Computed values

crystal; space group; system; theory; remark; result; experiment
trigonal Hf3SSeTe4; #156; under an applied pressure of 6 GPa; rev-vdW-DF2; -; theoretical E_gap 0.00 eV; -
tetragonal Al2NiCo; #123; -; HSE06; doubtful: the reference from which the result counts may be unsound; ΔHf -0.57 eV/atom; -
rhombohedral ZnGaInO4; #160; biaxial ε∥ = -3%, (11-20) plane; PBEsol; -; "total energy per atom referenced to zero strain 15.63 meV/atom; average in-plane normal stress (+ tensile, − compressive) -6.775 GPa"; -
monoclinic NbOBrI2; #12; -; rev-vdW-DF2; -; electron effective mass m* 2.26 m_e; -
chalcopyrite CuBSe2; -; biaxial ε∥ = -1.5%, (001) plane; PBEsol; -; atomic volume 16.4 Å³ per atom; -
Pt2AuSn4; R-3m; +1% biaxial strain in the (0001) plane; r2SCAN; -; "density of states within about 0.2 eV of the Fermi energy 0.310 states/eV per atom; total energy per atom referenced to zero strain 2.572 meV/atom; average in-plane normal stress (+ tensile, − compressive) 1.834 GPa"; -
rhombohedral GaAgS2; #166; under +2.25% shear between [11-20] and [1-100]; evGW0@r2SCAN; -; theoretical E_gap 1.79 eV; unstrained GaAgS2 (I-42d): band gap = 2.73 eV
hexagonal TiN; #187; -; r2SCAN; -; "lattice parameter a 2.892 Å; unit-cell parameter c 2.714 Å; mass density 5.228 g/cc; mean nearest-neighbour (NN) spacing 2.151 Å; minimum pair distance r_min around Ti sites 2.151 Å"; TiN (cubic, Fm-3m): density = 5.4 g/cm³ (293 K)
orthorhombic Ga4NP2As; #25; -; r2SCAN0; -; theoretical minimum vertical band gap 1.902 eV; -
orthorhombic Al4NiPt4Ru; #38; -; PBEsol; -; "density of states within about 0.2 eV of the Fermi energy 0.501 states/eV per atom; near-EF spin polarization 5.77 %; highest spin magnetic moment among all atomic sites 0.199 μB"; -
orthorhombic InAu2Ag6; #71; -; MACE-MPA-0 (machine-learned potential); -; ΔHf -0.07 eV/atom; -
orthorhombic PdY; #63; -; optB88-vdW; -; "density of states within about 0.2 eV of the Fermi energy 0.680 states/eV per atom; average band velocity magnitude at EF 4.815 10⁵ m/s"; -
ferroelectric NbLiO3; #161; under +2.25% shear between [0001] and [11-20]; r2SCAN; -; "total energy per atom referenced to zero strain 0.987 meV/atom; shear stress σs 1.383 GPa"; -
tetragonal CuPd9Fe2; #123; -; PET-OMat-S (machine-learned potential); -; atomic volume 14.6 Å³ per atom; -
tetragonal AlMo2Ti3; #123; -; PBEsol; without LO-TO splitting; top zone-centre optical mode 317 cm^-1; -
ordered W0.5Mo0.5Te2; -; two-dimensional (2D) nanosheet; rSCAN; -; density of states within about 0.2 eV of the Fermi energy 0.124 states/eV per atom; -
CaAu4Bi2; R-3m; -; SOGGA; -; atomic volume 23.2 Å³ per atom; -
monoclinic C18H14N2S4; #14; biaxial ε∥ = -1%, (100) plane; rVV10; doubtful: the result may have an error that comes from the set-up or the analysis; electron effective mass m* 1.97 m_e; -
ZnTa4In5; P4/mmm; -; LDA; -; density of states within about 0.2 eV of the Fermi energy 0.561 states/eV per atom; -
cubic Al3Pu; #221; -; PET-OMat-S (machine-learned potential); -; ΔHf -0.32 eV/atom; Al3Pu (phase not stated): formation enthalpy = -0.4685 eV/atom
Mn5B2; C2/c; +2% uniaxial strain along [010]; r2SCAN; -; "density of states within about 0.4 eV of the Fermi energy 0.559 states/eV per atom; near-EF spin polarization -28.88 %; highest spin magnetic moment among all atomic sites 3.308 μB; total energy per atom referenced to zero strain 4.749 meV/atom; σ (uniaxial, tension positive) 4.784 GPa"; -
hexagonal Sn2AuNi3; #191; -; PET-OMat-S (machine-learned potential); -; B0 123 GPa; -
cubic Ir4ErMg; #216; -; MACE-MPA-0 (machine-learned potential); -; "isotropic aggregate VP 4.295 km/s; polycrystalline shear wave velocity 1.996 km/s; Debye temperature ΘD from the average sound velocity 259.6 K"; -
tetragonal La3O4At; #123; -; PBEsol; -; atomic volume 20.6 Å³ per atom; -
rhombohedral ordered Hf0.75Zr0.25O2; #166; -; r2SCAN; -; ΔHf -3.82 eV/atom; -
cubic LiNi2Mn; #225; -; MACE-MPA-0 (machine-learned potential); without LO-TO splitting; top zone-centre optical mode 425 cm^-1; -
monoclinic Bi3PtNi; #11; -; PBEsol; -; density of states within about 0.2 eV of the Fermi energy 0.512 states/eV per atom; -
tetragonal KCsH2Cl4; #97; -; PBEsol; -; atomic volume 26.7 Å³ per atom; -
cubic ZnAuAs; #216; -; PBEsol; -; theoretical E_gap 0.00 eV; -
hexagonal NbVC2; #187; under an applied pressure of 5 GPa; HSE06; -; "density of states within about 0.2 eV of the Fermi energy 0.380 states/eV per atom; average band velocity magnitude at EF 5.106 10⁵ m/s"; -
tetragonal Y3O4Br; #123; -; HSE06; -; theoretical E_gap 3.04 eV; -
tetragonal Rb2SBr4; #139; -; LDA; -; electron effective mass m* 0.70 m_e; -